(101) surface of α-cristobalite SiO2 with 4.9 Q³ silanols/nm², band of the C-O stretch of CO bonded to Ru (the higher in wavenumber of 2 such; one mode per cell) at the reacting site after the step Ru(chd)(CO)3 → Ru(chd)(CO)2* + CO (chd = 1,3-cyclohexadiene), simulation cell of 1.6 nm² by r²SCAN+rVV10 (remark: such values missed their lab check in r2SCAN+rVV10; the product may have lower forms) → vibrational frequency in the harmonic approximation 1998 cm⁻¹, harmonic frequency with H replaced by D 1997 cm⁻¹